{"compound": "Sn3Ge", "space_group": "P-4m2", "method": "r²SCAN", "coefficient of thermal expansion (CTE) in the a direction at room temperature [ppm/°C]": 6.9, "coefficient of linear thermal expansion (CLTE) parallel to b at room temperature [ppm/°C]": 6.9, "axial thermal expansivity α_c at room temperature [ppm/°C]": 6.4}
{"compound": "Li6VCl8 Suzuki phase", "method": "r²SCAN+U", "distance to the convex hull [meV per atom]": 0.0, "mass density [g/cm^3]": 2.31, "expt.": "density 2.28 g/cm³ (powder)"}
{"compound": "Sr4MnTiO8", "space_group": "Cmmm", "method": "r²SCAN+U and HSE06", "high-frequency dielectric constant": 4.51, "phonon contribution to the static permittivity": 20.4, "refractive index": 2.12, "birefringence Δn": 0.038, "reflectance in the transparent region below the gap": 0.130, "electronic part of the polarisability (α_el) [Å³ per formula unit]": 23.8}
{"compound": "Cu2SiO3", "space_group": "#44", "method": "r²SCAN with spin–orbit coupling", "remark": "The undoped crystal's own electrons and holes change the coefficient by 10 μV/K or more up to 10¹⁸ per cm³ at 600 K and up to 10¹⁹ at 900 K, and the second set's often at heavier doping and lower temperature too. Those values, of which some even have their sign reversed, hang on the gap, and on giving electrons and holes the same relaxation time. r2SCAN usually makes a gap too narrow. HSE06 gives these bands a gap of 2.34 eV; The holes are so heavy that they may hop rather than move in bands, which the calculation assumes", "thermopower S (undoped, a direction, 600 K) [μV K⁻¹]": -681, "thermopower S (undoped, a direction, 900 K) [μV K⁻¹]": -475, "intrinsic Seebeck coefficient along the b axis at 600 K [μV K⁻¹]": -729, "intrinsic Seebeck coefficient along the b axis at 900 K [μV K⁻¹]": -507, "S_c (undoped, 600 K) [μV K⁻¹]": -583, "S_c (undoped, 900 K) [μV K⁻¹]": -420}
{"compound": "Mg2CdSe3", "space_group": "#9", "method": "r²SCAN+rVV10", "nearest-neighbour Mg–Se distance [Å]": 2.56, "nearest-neighbour Cd–Se distance [Å]": 2.64}
{"compound": "GeSiSe3", "space_group": "#12", "method": "r²SCAN+rVV10", "pressure shift rate of the highest-frequency vibrational mode [cm-1/GPa]": 1.8, "γ_i of the highest-frequency mode": 0.08, "γ_min for phonon modes with ω ≥ 50 cm-1": -0.2, "bulk modulus of elasticity [GPa]": 21}
{"compound": "Cu7Ag", "space_group": "P4/mmm", "method": "r²SCAN", "plasma frequency ω_p [eV]": 8.7, "r.m.s. band velocity at the Fermi level [×10⁶ m/s]": 1.12, "Allen–Dynes logarithmically averaged phonon energy [meV]": 17, "λ-weighted rms phonon frequency √⟨ω²⟩ [meV]": 19, "λ⟨ω²⟩ [meV²]": 51, "phonon energy at which the cumulative electron-phonon coupling λ(ω) reaches half its total [meV]": 18}
{"compound": "CoPdF6", "space_group": "#148", "system": "calculated at 600 K", "method": "r²SCAN+U", "median heat-carrier MFP [nm]": 14, "median phonon group velocity (heat-carrying modes) [km s⁻¹]": 3.2, "thermal-conductivity-weighted median phonon lifetime [ps]": 4.3}